First-principles data

Compound, Theory, Remark, Result
single Cr atom on suspended h-BN monolayer containing one Stone-Wales (5-7-7-5) defect, rev-vdW-DF2 on r²SCAN+rVV10 geometries, "the same calculation in r2SCAN+rVV10 missed its lab check; the atom heals the defect; the highest hop lies on one face, not in the crossing", energy relative to the free atom (at the transition state for passing through) -0.03 eV; energy relative to an adatom on the pristine sheet (at the transition state for passing through) 0.21 eV
isolated Re atom on substrate-free 1T-SnS2 single layer with a cross-layer S vacancy pair on nearest-neighbour top and bottom sites, r²SCAN+rVV10, this method missed its lab check; the top is a crossing of two electronic states; a second code binds it more weakly, energy relative to the free atom (at the transition state for passing through) -4.38 eV
one Y atom on a free-standing octahedral (1T) HfSe2 monolayer missing one Se atom from its upper face, HSE06+rVV10 on r²SCAN+rVV10 geometries, the same calculation in r2SCAN+rVV10 missed its lab check; may not be converged, energy relative to the free atom (at the transition state for passing through) -2.15 eV; energy relative to an adatom on the pristine sheet (at the transition state for passing through) 1.99 eV
one Pt atom on free-standing monolayer 1T-PtSe2 with one Pt vacancy, RPBE on r²SCAN+rVV10 geometries, the same calculation in r2SCAN+rVV10 missed its lab check, energy relative to the free atom (at the transition state for passing through) -2.53 eV; energy relative to an adatom on the pristine sheet (at the transition state for passing through) 0.05 eV
isolated Mo atom on suspended graphene with a 555-777 reconstructed double vacancy, rev-vdW-DF2 on r²SCAN+rVV10 geometries, the same calculation in r2SCAN+rVV10 missed its lab check; the saddle is unconfirmed, energy relative to the free atom (at the transition state for passing through) 0.70 eV; energy relative to an adatom on the pristine sheet (at the transition state for passing through) 1.05 eV
one Hf atom on free-standing graphene with a four-atom hole (one C and its three neighbours) whose 6 rim atoms each carry one H, rev-vdW-DF2 on r²SCAN+rVV10 geometries, the same calculation in r2SCAN+rVV10 missed its lab check, energy relative to the free atom (at the transition state for passing through) -3.17 eV; energy relative to an adatom on the pristine sheet (at the transition state for passing through) -1.55 eV
single zirconium adatom on suspended monolayer MoTe2 (1H polytype) without defects, r²SCAN+rVV10, this method missed its lab check; the top is a crossing of two electronic states, energy relative to the free atom (at the transition state for passing through) -1.74 eV; energy relative to bulk Zr (at the transition state for passing through) 4.21 eV
Ru adatom on free-standing single-layer hexagonal BN with a four-atom vacancy (one N plus its three nearest neighbours) and 6 O-substituted rim atoms, HSE06+rVV10 on r²SCAN+rVV10 geometries, the same calculation in r2SCAN+rVV10 missed its lab check; the top is a crossing of two electronic states, energy relative to the free atom (at the transition state for passing through) 0.18 eV; energy relative to an adatom on the pristine sheet (at the transition state for passing through) 0.98 eV
isolated W atom on substrate-free 1T-HfSe2 single layer with a cross-layer Se vacancy pair on nearest-neighbour top and bottom sites, RPBE on r²SCAN+rVV10 geometries, the same calculation in r2SCAN+rVV10 missed its lab check; may not be converged; includes a lasting relaxation of the sheet; the empty opening is metastable, energy relative to the free atom (at the transition state for passing through) -3.45 eV; energy relative to an adatom on the pristine sheet (at the transition state for passing through) 0.39 eV
one C atom on free-standing monolayer h-BN with a single B vacancy, r²SCAN+rVV10, r2SCAN+rVV10 missed the one such barrier measured, energy relative to the free atom (at the transition state for passing through) -13.22 eV
isolated Na atom on substrate-free 1T-ZrS2 single layer with a cross-layer S vacancy pair on nearest-neighbour top and bottom sites, RPBE on r²SCAN+rVV10 geometries, the same calculation in r2SCAN+rVV10 missed its lab check; the empty opening is metastable, energy relative to the free atom (at the transition state for passing through) -0.21 eV; energy relative to an adatom on the pristine sheet (at the transition state for passing through) 2.03 eV
one Ti atom on free-standing pristine monolayer InSe, rev-vdW-DF2 on r²SCAN+rVV10 geometries, "the same calculation in r2SCAN+rVV10 missed its lab check; the highest hop lies on one face, not in the crossing", energy relative to the free atom (at the transition state for passing through) -2.07 eV
"one Au atom on free-standing monolayer 1H-MoS2 with one S vacancy in the upper face, at 6% biaxial tension", rev-vdW-DF2 on r²SCAN+rVV10 geometries, "the same calculation in r2SCAN+rVV10 missed its lab check; the highest hop lies on one face, not in the crossing", energy relative to the free atom (at the transition state for passing through) -1.15 eV; energy relative to an adatom on the pristine sheet (at the transition state for passing through) -0.23 eV
isolated Sn atom on free-standing monolayer octahedral (1T) PtSe2 with one Pt site vacant, RPBE on r²SCAN+rVV10 geometries, the same calculation in r2SCAN+rVV10 missed its lab check; may not be converged; the atom pulls one of the sheet's from its place, energy relative to the free atom (at the transition state for passing through) -1.65 eV; energy relative to an adatom on the pristine sheet (at the transition state for passing through) -0.58 eV
single W atom on free-standing graphene with a six-atom vacancy (one ring removed) whose 6 edge atoms are each terminated by one F, RPBE on r²SCAN+rVV10 geometries, "the same calculation in r2SCAN+rVV10 missed its lab check; the highest hop lies on one face, not in the crossing", energy relative to the free atom (at the transition state for passing through) 0.34 eV; energy relative to an adatom on the pristine sheet (at the transition state for passing through) 0.39 eV
"one W atom on free-standing pristine monolayer h-BN, at 2% biaxial tension", RPBE on r²SCAN+rVV10 geometries, the same calculation in r2SCAN+rVV10 missed its lab check; the top is a crossing of two electronic states, energy relative to the free atom (at the transition state for passing through) 4.07 eV
one W atom on a free-standing octahedral (1T) PtSe2 monolayer missing one Se atom from its upper face, rev-vdW-DF2 on r²SCAN+rVV10 geometries, the same calculation in r2SCAN+rVV10 missed its lab check; may not be converged, energy relative to the free atom (at the transition state for passing through) -3.20 eV
Ca single atom + 2 V_S2 (adjacent columns) in free-standing 1H-MoS2 monolayer, r²SCAN+rVV10, this method missed its lab check, energy relative to the free atom (at the transition state for passing through) -0.64 eV; energy relative to bulk Ca (at the transition state for passing through) 1.59 eV; energy relative to an adatom on the pristine sheet (at the transition state for passing through) 1.12 eV
single titanium adatom on suspended monolayer MoS2 (1H polytype) without defects, HSE06+rVV10 on r²SCAN+rVV10 geometries, the same calculation in r2SCAN+rVV10 missed its lab check, energy relative to the free atom (at the transition state for passing through) -0.46 eV
Sb adatom on free-standing 1H-MoSe2 monolayer with a Mo monovacancy, r²SCAN+rVV10, this method missed its lab check; the top is a crossing of two electronic states, energy relative to the free atom (at the transition state for passing through) -1.66 eV; energy relative to bulk Sb (at the transition state for passing through) 1.14 eV; energy relative to an adatom on the pristine sheet (at the transition state for passing through) -1.37 eV
Fe adatom on substrate-free graphene with a V2 (divacancy) defect, RPBE on r²SCAN+rVV10 geometries, the same calculation in r2SCAN+rVV10 missed its lab check; may not be converged, energy relative to the free atom (at the transition state for passing through) -4.43 eV; energy relative to an adatom on the pristine sheet (at the transition state for passing through) -4.45 eV
single vanadium adatom on suspended monolayer MoSe2 (1H polytype) without defects, rev-vdW-DF2 on r²SCAN+rVV10 geometries, the same calculation in r2SCAN+rVV10 missed its lab check; the top is a crossing of two electronic states, energy relative to the free atom (at the transition state for passing through) -1.25 eV
one Nb atom on a free-standing octahedral (1T) HfSe2 monolayer missing one Se atom from its upper face, r²SCAN+rVV10, this method missed its lab check; may not be converged, energy relative to the free atom (at the transition state for passing through) -2.35 eV; energy relative to bulk Nb (at the transition state for passing through) 4.42 eV
"Cs/1H-TaS2 monolayer with one upper-face S monovacancy (one Cs atom, no substrate)", r²SCAN+rVV10 on rev-vdW-DF2 geometries, "this method missed its lab check; noisy, as this method makes the sheet falsely magnetic", energy relative to the free atom (at the transition state for passing through) 5.16 eV; energy relative to an adatom on the pristine sheet (at the transition state for passing through) 8.88 eV